Simulation summary

Compound & Case & Functional & Remark & Result \\
\hline
BCl3 on β-Si3N4(0001) with 6.0 F and 6.0 NH per nm² & coverage 0.67 per nm², intact & r2SCAN+rVV10 & not checked against measurements & ΔE_ads (negative means binding) -0.39 eV \\
EtOH adsorbed on amorphous InGaZnO4 with 6.9 OH per nm² & coverage 0.86 per nm², intact & rev-vdW-DF2//r2SCAN+rVV10 & not checked against measurements; one small patch, and a learned potential made the glass; the surface is metastable, as it has a lower form & ΔE_ads (negative means binding) -0.89 eV \\
O adatom on clean Cu(110) & coverage 0.93 per nm² & RPBE & the same calculation in r2SCAN+rVV10 missed its lab check & ΔE_ads (negative means binding) -4.06 eV; binding energy relative to ½ O2 (negative = more stable than ½ O2) -1.16 eV \\
SiMe3(NMe2) adsorbed on α-quartz SiO2(0001) with 9.7 geminal silanols per nm² & coverage 0.70 per nm², intact & RPA+rSE@PBEsol//r2SCAN+rVV10 & not checked against measurements & ΔE_ads (negative means binding) -0.71 eV \\
CO adsorption complex on hydroxylated m-HfO2(-111) (2.3 terminal OH/nm², 2.3 bridging OH/nm², 2.3 H2O/nm²) & coverage 0.76 per nm², intact & rev-vdW-DF2//r2SCAN+rVV10 & not checked against measurements & ΔE_ads (negative means binding) -0.42 eV \\
NH3 on Al/Ir-terminated IrAl(110) & - & optB88-vdW//rev-vdW-DF2 & the same calculation in rev-vdW-DF2 missed its lab check & binding energy to the surface (negative if bound) -0.89 eV \\
MeSO3H adsorbed on Si(100)-(2×1), with one H on each dimer atom & coverage 0.85 per nm², intact & RPBE-D3//r2SCAN+rVV10 & not checked against measurements & ΔE_ads (negative means binding) -0.37 eV \\
CF adsorbate on TiN(111) capped with a saturated NH layer in place of the next N layer & coverage 1.08 per nm², intact & r2SCAN+rVV10 & not checked against measurements; an idealized termination; at best metastable, as a reacted form is lower in r2SCAN+rVV10; a bond of the surface opens & ΔE_ads (negative means binding) -2.82 eV \\
N2H4 on Ir(111) with 13.6 preadsorbed F atoms per nm² & 1.03 nm² cell & rev-vdW-DF2 & this method missed its lab check on clean surfaces & binding energy to the surface (negative if bound) -4.53 eV; ΔE_ads relative to the clean surface (positive = weaker adsorption) -2.81 eV \\
trisilylamine adsorbed on 4H-SiC(0001), with one OH on each top Si atom & coverage 1.02 per nm², intact & RPBE-D3//r2SCAN+rVV10 & not checked against measurements; an idealized termination & ΔE_ads (negative means binding) -0.46 eV \\
(di-sec-butylamino)silane adsorbed on hydroxylated α-Al2O3(0001), with 15.3 bridging OH per nm² & coverage 0.73 per nm², intact & RPBE-D3//r2SCAN+rVV10 & not checked against measurements & ΔE_ads (negative means binding) -0.88 eV \\
CH4 adsorbed on a free monolayer of MoS2, with one top S in 16 missing & coverage 0.72 per nm², intact & r2SCAN+rVV10 & not checked against measurements & ΔE_ads (negative means binding) -0.17 eV \\